Calculated properties

At the r²SCAN level, the cubic AlFeRuTi(110) surface (space group F-43m) (8.4 Å film) (remark: doubtful) shows a net magnetic moment μ of 0.42 μB/atom.

At the PET-OMat-S (machine-learned potential) level, the cubic InPtSr(001) surface (space group P213) (7.0 Å film) shows a specific surface energy of 0.64 J/m^2.